Calculated properties

GFN1-xTB (tight binding) predicts that rhombohedral ZrSi4C5 in No. 160 has an electron band mass of 3.58 m0.

AM05 predicts that hexagonal HfSiC2 in No. 186 has an electron band mass of 0.49 m0.

r2SCAN meta-GGA predicts that Ba2SnTiO6 in Amm2 (+1.5% uniaxial strain along [001], other dimensions held) has an electron band mass of 0.47 m0.

PBE+D3(BJ) gives trigonal Sn3S2Se4 in No. 156 (+0.75% [1-100] uniaxial strain) (remark: doubtful) an electron band mass of 0.30 m0.

DFT-LDA predicts that PbHgSe2 in P3m1 (remark: doubtful) has an electron band mass of 0.09 m0.

SCAN gives orthorhombic ordered HfSn0.5Ge0.5O4 in No. 65 (biaxially strained by -0.5% in the (001) plane) an electron band mass of 0.36 m0.

AM05 predicts that wurtzite GaP in P63mc has an electron band mass of 0.17 m0. As measured, GaP (zincblende, F-43m) has an electron mass of 0.35 m_e.

PBEsol+U gives tetragonal ordered PbHf0.5Zr0.5O3 in No. 107 an electron band mass of 0.32 m0.

PW91 predicts that tetragonal ordered BaZr0.5Ti0.5O3 in No. 123 (biaxially strained by +1% in the (001) plane) has an electron band mass of 0.65 m0.

DFT (PBE) gives Sr2ScS3F in I4mm (at 4.5 GPa) (remark: doubtful) an electron band mass of 0.35 m0.

PW91 predicts that PbAl2ZrO6 in R32 has an electron band mass of 2.06 m0.

DFT (PBEsol) gives orthorhombic ZnSiO3 in No. 44 (+1.2% [100] uniaxial strain) an electron band mass of 0.32 m0.

DFT-LDA gives orthorhombic Cd3Mg4O7 in No. 44 (-1% [010] uniaxial strain) an electron band mass of 0.23 m0.

DFT (PBEsol) predicts that Sc5In2N7 in C2/m (-2.25% biaxial strain in the (001) plane, other dimensions held) has an electron band mass of 0.36 m0.

WC predicts that tetragonal ordered Hf0.5Zr0.5O2 in No. 115 (+3% [001] uniaxial strain) has an electron band mass of 0.95 m0.

GFN1-xTB (tight binding) gives orthorhombic ordered Hf0.25Ti0.75O2 in No. 47 (remark: doubtful) an electron band mass of 1.49 m0.

GLLB-SC predicts that orthorhombic Ga3P2N in No. 36 (+2.4% [001] uniaxial strain) has an electron band mass of 0.38 m0.

DFT (PBE) gives periclase (MgO) an electron band mass of 0.34 m0.

PBE+U predicts that orthorhombic AuCuO in No. 67 has an electron band mass of 0.55 m0.

PBE+U predicts that LiCa2LaTi4O12 in I4/mmm (remark: doubtful) has an electron band mass of 0.63 m0.

DFT (PBEsol) gives MgGeO3 ilmenite (at 2.5 gigapascals) an electron band mass of 0.34 m0.

GLLB-SC predicts that a sheet of BiSbSeTe2 (+4.5% uniaxial strain in its plane, at right angles to a shortest lattice vector, other dimensions held) has an electron band mass of 0.11 m0.

AM05 gives tetragonal LaCuOSe in No. 129 (-1.5% equibiaxial strain in (110), other strain components zero) (remark: doubtful) an electron band mass of 0.43 m0.

DFT (PBEsol) predicts that tetragonal Pb2HfSnO6 in No. 107 has an electron band mass of 0.32 m0.

DFT (PBE) gives trigonal ordered Sn0.2Si0.8C in No. 156 an electron band mass of 0.36 m0.

PW91 gives rhombohedral CsZnCl3 in No. 166 an electron band mass of 0.47 m0.

r2SCAN meta-GGA predicts that rhombohedral LaYAl2O6 in No. 155 has an electron band mass of 1.19 m0.

r2SCAN meta-GGA gives palmierite-type Sr3P2O8 (+2% [11-20] uniaxial strain) an electron band mass of 0.45 m0.

r2SCAN meta-GGA gives trigonal Sr3SiSe in No. 156 an electron band mass of 0.45 m0.

r2SCAN+rVV10 predicts that trigonal ordered Zr0.5Ti0.5S1.5Se0.5 in No. 156 (remark: doubtful: the gap is so narrow that the bands may be inverted) has an electron band mass of 0.69 m0.

DFT (PBEsol) predicts that orthorhombic K2AgVTe4 in No. 70 has an electron band mass of 1.19 m0.

WC predicts that rocksalt SrSe in No. 225 (biaxially strained by +2% in the (001) plane) (remark: doubtful) has an electron band mass of 0.39 m0.